DFT results

| Crystal | Symmetry | System | Method | Remark | Result | observed |
|---|---|---|---|---|---|---|
| knock-on displacement of cadmium in AlAs | - | - | DFT-PBEsol | - | Frenkel pair formation energy 3.82 eV; Ω_rel (pair) -7.61 Å³ | - |
| orthorhombic potassium strontium ruthenium phosphide KSrRu4P4(0 0 1) surface | Cmmm | - | RPBE | - | ΔE_N (RPBE) -0.64 eV | - |
| half-Heusler RhScTe | - | - | r2SCAN+D4 | - | formation energy per atom -1.21 eV atom⁻¹ | - |
| rhombohedral aluminum arsenate | R32 | - | DFT-r2SCAN | - | density ρ 2.64 g/cm3; energy relative to the most stable decomposition products 103 meV atom⁻¹; cohesive energy 5.04 eV atom⁻¹ | AlAsO4 (alarsite, P3121): density 3.32 g/cm³ |
| trigonal Mg2B3N3Te2 | P321 | - | HSE06+D3 | - | calculated electronic band gap 3.41 eV | - |
| tetragonal CaB2C2 | I4/mcm | - | DFT-HSE06 | - | calculated direct band gap 1.69 eV | - |
| hexagonal perovskite Ta4Ba5O15 | - | - | DFT-r2SCAN | - | formation energy per atom -3.31 eV atom⁻¹ | - |
| rhombohedral aluminum arsenite | R-3 | - | r2SCAN+rVV10 | - | average volume per atom 12.3 Å3/atom | - |
| hexagonal zirconium beryllium arsenide Zr2BeAs2 | P-6m2 | - | DFT-PBE | - | calculated electronic band gap 0.00 eV | - |
| beta-zirconium | - | NM calculation | DFT-r2SCAN | - | formation energy per atom 0.13 eV atom⁻¹ | - |
| Ni3Bi2As2 | P-3m1 | - | DFT-r2SCAN | - | calculated electronic band gap 0.00 eV | - |
| magnesium aluminate spinel | - | - | DFT-r2SCAN | - | density ρ 3.58 g/cm3; energy relative to the most stable decomposition products -41 meV atom⁻¹; cohesive energy 6.15 eV atom⁻¹ | density 3.58 g/cm³ (spinel), cohesive energy 6.101 eV per atom |
| orthorhombic lanthanum platinum germanide LaPtGe2(0 0 1) surface | Immm | - | DFT-r2SCAN | - | electron work function 3.15 eV | - |
| crystal of GaSb with zinc doping of 10^16.4 per cm³, thermally annealed at 400 °C following 600 °C growth at anion share 0.2 under hydrogen at 10^−1 bar | - | - | VASP (PBEsol with hybrid band edges) | - | log₁₀(p/cm⁻³) 18.50; acceptor ionization energy E_A 0.0107 eV; base-10 logarithm of the compensating charge per cubic centimeter 15.16; log10 dopant solubility [cm^-3] 20.09; dopant chemical potential relative to saturation -0.959 eV | - |
| Ba2MgSi2 | Cmcm | - | DFT-r2SCAN | - | density ρ 3.94 g/cm3; energy relative to the most stable decomposition products 28 meV atom⁻¹; cohesive energy 3.49 eV atom⁻¹; DOS(E_F) 0.14 per eV per atom | - |
| germanium containing 10^20 gallium atoms per cm³ and grown at 1200 °C | - | - | Our DFT code (r2SCAN) | an upper limit | base-10 logarithm of the compensating charge per cubic centimeter 12 | - |